Calculated properties

r2SCAN meta-GGA predicts that GaINiO6 in P-31c has a formation energy of -1.0 eV per atom.

r2SCAN meta-GGA predicts that LiNpClF4 in C2/m has a formation energy of -3.4 eV per atom.

r2SCAN meta-GGA gives Zr2NbCo2 in Immm a formation energy of -0.1 eV per atom.

r2SCAN meta-GGA predicts that Al3CoCu2Sc2Zr in Amm2 has a formation energy of -0.5 eV per atom.

r2SCAN meta-GGA predicts that CoPdSc4 in C2/c has a formation energy of -0.4 eV per atom.

r2SCAN meta-GGA gives Ge6Ru7U4 in Im-3m a formation energy of -0.6 eV per atom.

r2SCAN+U+rVV10 predicts that Cl8Fe2Fr3 in C2/m has a formation energy of -1.7 eV per atom.

r2SCAN meta-GGA gives Cr3Ge2Mo3 in Pmm2 a formation energy of 0.0 eV per atom.

r2SCAN+rVV10 gives Ba8Pt3Au in R-3m a formation energy of -0.6 eV per atom.

r2SCAN meta-GGA gives IrLa2Mg4Pt in Amm2 a formation energy of -0.6 eV per atom.

r2SCAN meta-GGA predicts that Ba4Pt5P5 in Cmcm has a formation energy of -1.1 eV per atom.

r2SCAN meta-GGA gives O5ScSr2Tl in Ima2 a formation energy of -2.7 eV per atom.

r2SCAN meta-GGA predicts that Mg2Rh3Zr in P-3m1 has a formation energy of -0.8 eV per atom.

r2SCAN meta-GGA predicts that CsLu2Cu3Se5 in Cmcm has a formation energy of -1.3 eV per atom.

r2SCAN meta-GGA gives Au5CuPd in Cmmm a formation energy of 0.0 eV per atom.

r2SCAN+rVV10 predicts that Br5KLiNp in C2/c has a formation energy of -1.9 eV per atom.

r2SCAN meta-GGA gives Ba3Cl4Li2O7V2 in C2/m a formation energy of -2.8 eV per atom.

r2SCAN+rVV10 gives BiCdK2SbSr in Pmc21 a formation energy of -0.7 eV per atom.

r2SCAN meta-GGA predicts that FeIr2Ru in I4/mmm has a formation energy of -0.1 eV per atom.

r2SCAN meta-GGA predicts that ScY3Zn8 in R3m has a formation energy of -0.4 eV per atom.

r2SCAN meta-GGA gives Ba4YPt3O12 in C2/m a formation energy of -2.1 eV per atom.

r2SCAN meta-GGA predicts that FeLa2Ru2 in Immm has a formation energy of -0.1 eV per atom.

r2SCAN+rVV10 gives Sc(NH3)2Br3 in P-1 a formation energy of -1.0 eV per atom.

r2SCAN meta-GGA gives BaGa3Pd in Cmcm a formation energy of -0.6 eV per atom.